HSE06 on r2SCAN geometries run on Si in Fd-3m, V on Si's site at the Frank partial of vacancy type, Burgers vector 1/3⟨111⟩, line along ⟨110⟩, fault plane (111), core structure: 5/7 ring, with every atom fourfold, one defect per 15.4 Å of line (remark: not checked against measurements) finished: most stable charge state (at the core, Fermi level at mid-gap) = 0.00 e, most stable charge state (in the bulk, Fermi level at mid-gap) = -1 e, transition level above the bulk valence band (0/-1, in the bulk) = 0.23 eV
r2SCAN meta-GGA run on Co_i in amorphous GeSe, E_F = E_CBM − E_g/2 (remark: not checked against measurements; a learned potential made the glass; an electronic state is unsure) finished: most stable charge state = 0.00 e
HSE06 on r2SCAN geometries run on Rh_i in amorphous La2O3, E_F = E_CBM − E_g/2 (remark: not checked against measurements; a learned potential made the glass) finished: most stable charge state = 1 e
r2SCAN+rVV10 on r2SCAN geometries run on an extra Y atom in amorphous SiOCN with 11% H, Fermi level at mid-gap (remark: not checked against measurements; the glass is a bond-switching model) finished: most stable charge state = 1 e
r2SCAN+rVV10 on r2SCAN geometries run on an extra Ni atom in amorphous MgSiO3, Fermi level at mid-gap (remark: not checked against measurements; a learned potential made the glass) finished: most stable charge state = 1 e
DD-PBE0 on r2SCAN geometries run on Ni_i in amorphous Hf2Si2O5N2, E_F = E_CBM − E_g/2 (remark: not checked against measurements; a learned potential made the glass) finished: most stable charge state = 2 e
PBEsol on r2SCAN geometries run on Co_i in amorphous Sc2O3, E_F = E_CBM − E_g/2 (remark: not checked against measurements; a learned potential made the glass) finished: most stable charge state = 1 e
HSE06 on r2SCAN geometries run on GaAs in F-43m, Ga-site Fe impurity at the Lomer edge dislocation with As core, Burgers vector 1/2⟨110⟩, line along ⟨110⟩, glide plane (001), core structure: 5/7 ring, one defect per 16.0 Å of line (remark: not checked against measurements; the crystal between the cell's cores is strongly sheared) finished: most stable charge state (at the core, Fermi level 47% of the way up the gap) = -1 e, most stable charge state (in the bulk, Fermi level 47% of the way up the gap) = -1 e, transition level above the bulk valence band (0/-1, in the bulk) = 0.36 eV
r2SCAN meta-GGA run on Ni_i in amorphous Ta2O5, E_F = E_CBM − E_g/2 (remark: not checked against measurements; a learned potential made the glass) finished: most stable charge state = 2 e
r2SCAN+rVV10 on r2SCAN geometries run on an extra Ti atom in amorphous HfSiO4, Fermi level at mid-gap (remark: not checked against measurements; a learned potential made the glass) finished: most stable charge state = 3 e
DD-PBE0 on r2SCAN geometries run on extra Ir atom in amorphous SiOₓ with x = 1.5, E_F = E_CBM − E_g/2 (remark: not checked against measurements; the glass is a bond-switching model; no lower charge was tried) finished: most stable charge state = 0.00 e
r2SCAN meta-GGA run on one additional Rh atom in a densified amorphous SiO2 network, E_F = E_CBM − E_g/2 (remark: not checked against measurements; the glass is a bond-switching model) finished: most stable charge state = 1 e
HSE06 on r2SCAN geometries run on AlN in P63mc, substitutional Se on the N site at a pure-edge threading dislocation (b = a), Burgers vector 1/3⟨11-20⟩, line along [0001], glide plane (1-100), core structure: 4 ring, one defect per 10.0 Å of line (remark: not checked against measurements) finished: most stable charge state (at the core, Fermi level at mid-gap) = 1 e, most stable charge state (in the bulk, Fermi level at mid-gap) = 1 e, transition level above the bulk valence band (+1/0, at the core) = 3.31 eV, transition level above the bulk valence band (+1/0, in the bulk) = 5.23 eV
HSE06 on r2SCAN geometries run on BAs in F-43m, Ge on As's site at the B core of the 90° Shockley partial, Burgers vector 1/6⟨112⟩, line along ⟨110⟩, glide plane (111), core structure: glide set, with the double-period reconstruction, one defect per 13.5 Å of line (remark: not checked against measurements) finished: most stable charge state (at the core, Fermi level at mid-gap) = -1 e, most stable charge state (in the bulk, Fermi level at mid-gap) = -1 e
HSE06 on r2SCAN geometries run on ZnTe in F-43m, Zn-site Cd at a perfect (undissociated) screw dislocation, Burgers vector 1/2⟨110⟩, line along ⟨110⟩, lowest-energy core found, one defect per 17.3 Å of dislocation line (remark: not checked against measurements) finished: most stable charge state (at the core, Fermi level at mid-gap) = 0.00 e, most stable charge state (in the bulk, Fermi level at mid-gap) = 0.00 e, transition level above the bulk valence band (+2/0, at the core) = 0.25 eV
DD-PBE0 on r2SCAN geometries run on Au_i in amorphous InGaZnO4, E_F = E_CBM − E_g/2 (remark: not checked against measurements; a learned potential made the glass) finished: most stable charge state = 1 e
r2SCAN meta-GGA run on extra Co atom in amorphous SiOₓ with x = 1.75, E_F = E_CBM − E_g/2 (remark: not checked against measurements; the glass is a bond-switching model) finished: most stable charge state = 0.00 e
PBEsol on r2SCAN geometries run on Zr_i in amorphous HfO2, E_F = E_CBM − E_g/2 (remark: not checked against measurements; a learned potential made the glass; this method may prefer other sites) finished: most stable charge state = 4 e
HSE06 on r2SCAN geometries run on GaSb in F-43m, fluorine interstitial at the Sb-core 30-degree Shockley partial, Burgers vector 1/6⟨112⟩, line along ⟨110⟩, glide plane (111), core structure: glide set, with its core atoms paired along the line, one defect per 17.3 Å of line (remark: not checked against measurements; an electronic state is unsure) finished: most stable charge state (at the core, Fermi level at mid-gap) = -1 e, most stable charge state (in the bulk, Fermi level at mid-gap) = -1 e, transition level above the bulk valence band (+1/-1, in the bulk) = 0.14 eV
r2SCAN+rVV10 on r2SCAN geometries run on Mo_i in amorphous GeSe, E_F = E_CBM − E_g/2 (remark: not checked against measurements; a learned potential made the glass; no lower charge was tried) finished: most stable charge state = 0.00 e
r2SCAN+rVV10 on r2SCAN geometries run on one additional Co atom in a densified amorphous SiO2 network, E_F = E_CBM − E_g/2 (remark: not checked against measurements; the glass is a bond-switching model) finished: most stable charge state = 1 e
HSE06 on r2SCAN geometries run on Ge in Fd-3m, Ge-site Ni at a perfect (undissociated) screw dislocation, Burgers vector 1/2⟨110⟩, line along ⟨110⟩, core structure: glide set, reconstructed with a double period, one defect per 16.1 Å of line (remark: not checked against measurements; an electronic state is unsure) finished: most stable charge state (at the core, Fermi level 48% of the way up the gap) = -1 e, most stable charge state (in the bulk, Fermi level 48% of the way up the gap) = -1 e, transition level above the bulk valence band (0/-1, at the core) = 0.30 eV, transition level above the bulk valence band (0/-1, in the bulk) = 0.10 eV, transition level above the bulk valence band (-1/-2, in the bulk) = 0.40 eV
r2SCAN meta-GGA run on Ge_i in amorphous Si2N2O, E_F = E_CBM − E_g/2 (remark: not checked against measurements; a learned potential made the glass; no lower charge was tried; the guest binds to a flaw of the glass in some cells) finished: most stable charge state = 0.00 e
PBEsol on r2SCAN geometries run on Ti_i in amorphous HfO2, E_F = E_CBM − E_g/2 (remark: not checked against measurements; a learned potential made the glass; this method may prefer other sites) finished: most stable charge state = 4 e